Calculated properties

Q: What does GGA-PBEsol give for trigonal HfPd₂Te₃Se₃ in No. 156?
A: The volume is 23.5 Å³ per atom.

Q: What does HSE give for rhombohedral Y₆WS₁₂ in No. 148 (-2.4% (0001) biaxial strain)?
A: The mean electron mass is 0.72 electron masses.

Q: What does r²SCAN give for orthorhombic BaSeBr in No. 71?
A: The calculated smallest direct gap is 2.121 eV.

Q: What does HSE06+BSE give for monoclinic Sn₂H₂Cl₄ in No. 14?
A: The binding energy of the lowest direct exciton is 0.976 eV, the energy of the lowest bright exciton is 3.434 eV and the refractive index at 589 nm with excitons is 2.118.

Q: What does r2SCAN+D3(BJ) give for TaHf2S2Se4 in Cm?
A: The calculated band gap is 0.00 eV.

Q: What does GGA-PBEsol give for WFeCo6 in P4/mmm (remark: not the ground state)?
A: The bulk modulus is 279 GPa.

Task: estimate the r²SCAN result for RhPt5 in P4/mmm (+3% biaxial strain in the (001) plane).
Answer: lattice constant a 2.851 Å, lattice constant c 11.32 Å, density 19.45 g/cm³, mean distance to the nearest neighbour 2.750 Å, shortest distance from Pt to its first shell of neighbours 2.718 Å and longest distance from Pt to its first shell of neighbours 2.851 Å

Task: estimate the PET-OMat-S (machine-learned potential) result for Hf3Sn in P63/mmc.
Answer: volume 21.8 Å³ per atom